Within DD-PBE0 on HSE06 geometries, the Al$_{\mathrm{Si}}$–V$_{\mathrm{C}}$ pair in 3C-SiC in F-43m (3C polytype, charge 0, spin 1/2, about Cs symmetry, nucleus: Si with 4 C at 1.87 to 1.89 Å, 3.02 Å from the atom with the most spin, mean of 2 alike) (remark: the isotropic part lacks core polarization) is found to have an isotropic ²⁹Si hyperfine coupling a of -22.4 MHz and an axial ²⁹Si hyperfine coupling b (A∥ = a + 2b) of -2.06 MHz. The point defect Os$_{\mathrm{Si}}$ in low quartz (SiO$_2$) (charge +2, spin 1, about C2 symmetry, nucleus: Si with 4 O at 1.58 to 1.74 Å, 3.25 Å from the atom with the most spin, mean of 2 alike) was studied in HSE06 hybrid DFT (remark: the ground state is unsure; the isotropic part lacks core polarization), where its isotropic ²⁹Si hyperfine coupling a equals -5.46 MHz and its axial ²⁹Si hyperfine coupling b (A∥ = a + 2b) equals -1.05 MHz. The Se$_{\mathrm{Si}}$–Ni$_{\mathrm{i}}$ pair in diamond cubic Si in Fd-3m (charge +1, spin 1/2, about Cs symmetry, nucleus: Si with 3 Si at 2.33 to 2.34 Å and 1 Se at 2.49 Å, with the most spin) was studied in HSE06 hybrid DFT (remark: probably depends on the cell's size; the isotropic part lacks core polarization), where its isotropic ²⁹Si hyperfine coupling a equals -29.5 MHz and its axial ²⁹Si hyperfine coupling b (A∥ = a + 2b) equals -15.1 MHz. Within PBEsol on HSE06 geometries, the Al$_{\mathrm{Si}}$–Ti$_{\mathrm{Hf}}$ pair in hafnon (HfSiO$_4$) (charge 0, spin 1/2, about Cs symmetry, nucleus: Si with 4 O at 1.63 Å, 3.19 Å from the atom with the most spin) (remark: the isotropic part lacks core polarization) is found to have an isotropic ²⁹Si hyperfine coupling a of 4.21 MHz and an axial ²⁹Si hyperfine coupling b (A∥ = a + 2b) of -0.23 MHz. Within HSE06 hybrid DFT, the Ge$_{\mathrm{Si}}$–Mg$_{\mathrm{Si}}$ pair in β-Si$_3$N$_4$ in P6$_3$/m (charge -1, spin 1/2, about Cs symmetry, nucleus: Si with 4 N at 1.73 to 1.74 Å, 3.31 Å from the atom with the most spin, mean of 2 alike) (remark: the isotropic part lacks core polarization) is found to have an isotropic ²⁹Si hyperfine coupling a of 3.02 MHz and an axial ²⁹Si hyperfine coupling b (A∥ = a + 2b) of -0.57 MHz.